First-principles data

1. HfTi3P2 (I4mm), neutral P vacancy, site 2a at 0 0 0.81, P-rich: r2SCAN formation energy 5.04 eV
2. ZrSe5 (Cmcm), neutral Zr vacancy, Zr-rich: r²SCAN+rVV10 (remark: Another defect let the crystal relax to a form that is 6 meV per atom lower, so the crystal is unstable at 0 K, and these numbers are for the undistorted form) formation energy 7.01 eV
3. K2NiF4-type Ca2GeO4 (I4/mmm), neutral O vacancy, site 4c at 0 0.5 0, O-rich: r2SCAN formation energy 4.98 eV
4. Er5Tl3 (P63/mcm), neutral Er vacancy (V_Er), site 4d at 1/3 2/3 0, Er-rich: r2SCAN formation energy 2.37 eV
5. orthorhombic SiAs2 (Pbam), neutral Si vacancy, site 4h at 0.19 0.76 0.5, Si-rich: r²SCAN+rVV10 (remark: ends as As on Si's site beside a vacancy of As) formation energy 2.03 eV
6. SnVO2 (C2/m), neutral Sn vacancy (Vac_Sn), Sn-rich: r²SCAN+U formation energy -0.42 eV
7. Ti7TaN8 (Fm-3m), neutral Ti vacancy (V_Ti), site 24d at 0 0.25 0.25, Ti-rich: r2SCAN formation energy 2.53 eV
8. Rb2CdP2O7 (P21/c), neutral Cd vacancy (V_Cd), Cd-rich: r2SCAN formation energy 6.40 eV
9. tellurohauchecornite (BiNi9TeS8), neutral Te vacancy (V_Te), Te-rich: r2SCAN formation energy 1.00 eV
10. CuBSeS (Cc), neutral Se vacancy (V_Se), Se-rich: r2SCAN (remark: ends as Cu on Se's site beside a vacancy of Cu) formation energy 2.52 eV
11. Cu2In2Te3S (C2), neutral S vacancy (V_S), S-rich: r²SCAN+rVV10 formation energy 2.54 eV
12. ordered Hg0.5Cd0.5Se (Pmn21), neutral Cd vacancy (V_Cd), Cd-rich: r²SCAN+rVV10 formation energy 3.01 eV